{"formula": "Ba3GeO5", "sg": "#140", "case": "(101) face, top layer half a layer of O, then O and Ba, from the bulk band edges", "xc": "HSE06", "ionization potential (IP) [eV]": 5.00}
{"formula": "C10H14N2O8P2Zn2", "sg": "#14", "case": "(10-1) face, top layer half a layer of H, then HO (out of HO2), HP, CH, CO2, H, ZnN, C, C, C, C, C, C, ZnN, H, CO2, CH, H, HP, HO2 and 2 H, from the bulk band edges", "xc": "r2SCAN+rVV10", "ionization potential (IP) [eV]": 6.68}